Task: estimate the r2SCAN result for Cr on C's site in C (space group Fd-3m) (charge +1, 1 unpaired electron) (remark: rough, as its electronic state depends on the k-points).
Answer: nearest-neighbor Cr–C distance (4 C atoms) 1.78 angstrom